DFT results

Compound	Symmetry	Case	Theory	Remark	Result
rhombohedral Nb2WMo2	No. 166	-	DFT (LDA)	-	near-Fermi-level density of states (DOS, window half-width ≈ 0.2 eV) 0.529 states/eV per atom
tetragonal LaMnAs	No. 129	-	r2SCAN+rVV10	-	near-Fermi-level density of states (DOS, window half-width ≈ 0.2 eV) 0.750 states/eV per atom; spin polarization around the Fermi energy -73.17 %; highest spin magnetic moment among all atomic sites 3.188 μB
monoclinic AlCu	No. 12	(100)-oriented surface, 12.9 Å thin film	DFT (LDA)	-	near-Fermi-level density of states (DOS, window half-width ≈ 0.2 eV) 0.295 states/eV per atom
CaMnFeP2	I-4m2	(100) surface, 3.8 Å film	DFT-PBEsol	doubtful	near-Fermi-level density of states (DOS, window half-width ≈ 0.2 eV) 1.255 states/eV per atom
monoclinic Ru2Rh	No. 15	(001)-oriented surface, 10.6 Å thin film	DFT-PBE	-	near-Fermi-level density of states (DOS, window half-width ≈ 0.2 eV) 1.197 states/eV per atom
trigonal V2N3	No. 164	(10-10)-oriented surface, 4.8 Å thin film	DFT (r2SCAN)	-	near-Fermi-level density of states (DOS, window half-width ≈ 0.2 eV) 0.308 states/eV per atom
tetragonal Nb5CN4	No. 87	-	DFT-PBE	-	near-Fermi-level density of states (DOS, window half-width ≈ 0.2 eV) 0.387 states/eV per atom
monoclinic NbWS4	No. 6	two-dimensional (2D) nanosheet, 1L nanosheet	DFT-PBEsol	-	near-Fermi-level density of states (DOS, window half-width ≈ 0.2 eV) 0.481 states/eV per atom
orthorhombic Zr3RhCu2	No. 65	(100)-oriented surface, 6.8 Å thin film	DFT-PBE	-	near-Fermi-level density of states (DOS, window half-width ≈ 0.2 eV) 1.229 states/eV per atom
NbSn2	Fddd	(010) surface, 7.4 Å film	DFT (r2SCAN)	-	near-Fermi-level density of states (DOS, window half-width ≈ 0.2 eV) 0.630 states/eV per atom
hcp Zn	P63/mmc	(0001) surface, 14.8 Å film	PBE+D3(BJ)	-	near-Fermi-level density of states (DOS, window half-width ≈ 0.2 eV) 0.197 states/eV per atom
FeCoAs2	Pmn21	-	DFT-PBE	doubtful	near-Fermi-level density of states (DOS, window half-width ≈ 0.2 eV) 0.362 states/eV per atom
monoclinic ordered Zr0.5Ti0.5SSe	No. 6	two-dimensional (2D) nanosheet, 2-layer slab	DFT-PBE	doubtful	near-Fermi-level density of states (DOS, window half-width ≈ 0.2 eV) 0.122 states/eV per atom
Pt2Mo-type VNi2	Immm	(001) surface, 15.0 Å film	DFT-PBEsol	-	near-Fermi-level density of states (DOS, window half-width ≈ 0.2 eV) 1.086 states/eV per atom
monoclinic GaTaTe4	No. 10	two-dimensional (2D) nanosheet, 2-layer slab	PBE+rVV10L	-	near-Fermi-level density of states (DOS, window half-width ≈ 0.2 eV) 0.416 states/eV per atom
CsCl-type VMn	-	(110)-oriented surface, 4.1 Å thin film	DFT-PBE	doubtful	near-Fermi-level density of states (DOS, window half-width ≈ 0.2 eV) 1.387 states/eV per atom
AlB2-type HfB2	-	(11-20)-oriented surface, 6.3 Å thin film	DFT (LDA)	-	near-Fermi-level density of states (DOS, window half-width ≈ 0.2 eV) 0.367 states/eV per atom
MoP	P-6m2	-	DFT-PBEsol	-	near-Fermi-level density of states (DOS, window half-width ≈ 0.2 eV) 0.406 states/eV per atom; average Fermi velocity 6.026 10⁵ m/s
hexagonal PtSTe	No. 186	two-dimensional (2D) nanosheet, 2-layer slab	PBE+D3(BJ)	-	near-Fermi-level density of states (DOS, window half-width ≈ 0.2 eV) 0.749 states/eV per atom
CSi2	Imma	(110) surface, 3.8 Å film	DFT-PBEsol	-	near-Fermi-level density of states (DOS, window half-width ≈ 0.2 eV) 0.457 states/eV per atom
monoclinic Co3PdGe4	No. 12	(100)-oriented surface, 5.8 Å thin film	DFT-PBE	-	near-Fermi-level density of states (DOS, window half-width ≈ 0.2 eV) 0.878 states/eV per atom
hexagonal NbSe2	No. 194	two-dimensional (2D) nanosheet, 5-layer slab	DFT-PBE	-	near-Fermi-level density of states (DOS, window half-width ≈ 0.2 eV) 0.868 states/eV per atom
L11 PtCu	-	-	DFT-PBE	doubtful	near-Fermi-level density of states (DOS, window half-width ≈ 0.2 eV) 0.438 states/eV per atom
Bi-I	-	(11-20)-oriented surface, 11.3 Å thin film	DFT (LDA)	doubtful	near-Fermi-level density of states (DOS, window half-width ≈ 0.2 eV) 0.115 states/eV per atom